crystal; case; method; remark; Bader charge on Ta at the site of attack [e]; q_Bader(leaving N) [e]; net atomic charge of the molecule's N from Bader analysis [e]; net atomic charge of the transferred H from Bader analysis [e]
a-Ta3N5; reaction Ta-N + NH3 → Ta-NH2 + H-N of one molecule with one Ta-N bond, one site chosen for a low-lying transition state, bond length 1.97 Å, 5 N on the attacked Ta, 3 Ta on the leaving N at 100° and 135° to the bond, molecule alongside prior to reaction; r2SCAN+rVV10; "a learned potential made the glass; other bonds change too"; 2.56; -1.52; -1.30; 0.45